We ran r²SCAN+U on Rb3FeF6 (space group Fm-3m) and found that its nearest-neighbour Fe–F distance is 1.94 Å and its nearest-neighbour Rb–F distance is 2.61 Å.
When Sc2IrAl3 (space group P63/mmc) is calculated with r²SCAN, the nearest-neighbour Ir–Al distance is 2.60 Å and the nearest-neighbour Sc–Al distance is 3.01 Å.
We ran r²SCAN on Zr4NbNi4P4 (space group I4/m) and found that its nearest-neighbour Ni–P distance is 2.26 Å, its nearest-neighbour Zr–P distance is 2.69 Å and its nearest-neighbour Nb–P distance is 2.72 Å.
When Mg7PtGe2 (space group P3m1) is calculated with r²SCAN, the nearest-neighbour Mg–Pt distance is 2.61 Å, the nearest-neighbour Mg–Ge distance is 2.67 Å and the nearest-neighbour spacing d(Mg–Mg) is 2.82 Å.
When YSc2ZrAs4 (space group P2/m) is calculated with r²SCAN, the nearest-neighbour Sc–As distance is 2.71 Å, the nearest-neighbour Zr–As distance is 2.77 Å and the nearest-neighbour Y–As distance is 2.83 Å.
When Ca2Mg(AsO4)2·2H2O (space group P21/c) is calculated with r²SCAN, the nearest-neighbour H–O distance is 0.99 Å, the nearest-neighbour As–O distance is 1.67 Å, the nearest-neighbour Mg–O distance is 2.05 Å and the nearest-neighbour Ca–O distance is 2.35 Å.
When MnMo6Te6 (space group C2/m) is calculated with r²SCAN+rVV10, the nearest-neighbour spacing d(Mo–Mo) is 2.63 Å, the nearest-neighbour Mn–Te distance is 2.79 Å and the nearest-neighbour Mo–Te distance is 2.79 Å.
We ran r²SCAN on LaNiPdSn2 (space group P4/nmm) and found that its nearest-neighbour Ni–Sn distance is 2.51 Å, its nearest-neighbour Pd–Sn distance is 2.69 Å and its nearest-neighbour La–Sn distance is 3.41 Å.